Crystal  Symmetry  System  experimental value  Theory  Result
Sn5TeS4  Cmc2_1, orthorhombic  -  -  r²SCAN's bands fitted to HSE06's (with spin-orbit coupling)  band gap used in the calculation (HSE06 with spin-orbit coupling) 0.55 eV
titanium  R-3m, rhombohedral  -  Ti (P63/mmc): band gap = 0 eV (a metal, no gap)  r²SCAN+D4  calculated energy gap 0.00 eV
MgHg2S3  Imm2, orthorhombic  -  -  r²SCAN+rVV10  ΔEf -0.67 eV atom⁻¹
gallium orthovanadate  P3_121, trigonal  -  -  r2SCAN meta-GGA  cell volume per atom 15.5 A^3/atom
ScZr6NbN8  Fm-3m  -  -  DFT (PBEsol)  volumetric mass density 7.18 g cm⁻³; ΔE vs. competing phases 37 meV per atom; DOS at the Fermi level 0.33 per eV per atom
BaSr2UO6  Pc, monoclinic  -  -  a photodiode's simulation (drift-diffusion, with HSE06's gap and AMSET on r²SCAN's bands)  photodetector bandwidth 0.17 GHz; bandwidth-efficiency product 0.17 GHz; saturation photocurrent density 24.5 A/cm²; QE at 248 nm 100 %
MgAl2SiAs4  Pc, monoclinic  -  -  r²SCANh  net spin moment 0.00 μ_B/atom
Hg3TaW2S6  Pmc2_1, orthorhombic  -  -  Meep, on r²SCAN+rVV10  contrast of the reticle's dense line/space pattern 96.3 %; mask ΔBF between two pitches 5.1 nm
Bi9Te  Pmma, orthorhombic  -  -  r²SCAN+rVV10, from the optical spectrum  intraband plasma energy ħω_p 4.60 eV
strontium ferrate(VI)  I4_1/a, tetragonal  -  -  r2SCAN meta-GGA  maximum on-site magnetic moment 1.27 μ_B; magnetic polarization J 0.00 T; energy of the lowest non-ferromagnetic order relative to the ferromagnetic state -10 meV per magnetic atom
Pa2BeB10  Cmmm, orthorhombic  -  -  r2SCAN meta-GGA  cell volume per atom 9.4 A^3/atom
VB  I41/amd  (001) surface  -  r2SCAN meta-GGA  specific surface energy 4.10 J m-2